First-principles data

BaPbBiTaO6 (Cm) | r²SCAN | average distance from the Pb site to its 5 nearest neighbors 2.601 angstrom
Pb2TiF8 (C2/m, monoclinic) | rVV10 | average distance from the Pb site to its 5 nearest neighbors 2.497 angstrom